{"formula": "AlMe2Cl adsorbed on α-cristobalite SiO2(101) with 4.9 Si-CH3 per nm²", "case": "coverage 0.61 per nm², intact", "xc": "RPBE-D3//r2SCAN+rVV10", "remark": "not checked against measurements; counts from the monomer, though the vapour can be largely dimers", "E_ad (negative values indicate attraction to the surface) [eV]": -0.26}
{"formula": "NbCl5 precursor or reactant on an unpassivated α-Al2O3(0001) surface", "case": "coverage 0.73 per nm², intact", "xc": "r2SCAN+rVV10", "remark": "not checked against measurements; at best metastable, as a reacted form is lower in r2SCAN+rVV10", "E_ad (negative values indicate attraction to the surface) [eV]": -3.01}
{"formula": "CF2 adsorbate on Si(111) with a complete Si–H termination layer", "case": "coverage 0.87 per nm², intact", "xc": "r2SCAN+rVV10", "remark": "not checked against measurements; at best metastable, as a reacted form is lower in r2SCAN+rVV10", "E_ad (negative values indicate attraction to the surface) [eV]": -0.12}
{"formula": "SiMe3(NMe2) adsorbed on aminated monoclinic HfO2(001), with 3.8 bridging NH2 and 3.8 bridging OH per nm²", "case": "coverage 0.95 per nm², intact", "xc": "RPA+rSE@PBEsol//r2SCAN+rVV10", "remark": "not checked against measurements; the surface is metastable, as it has a lower form", "E_ad (negative values indicate attraction to the surface) [eV]": -0.66}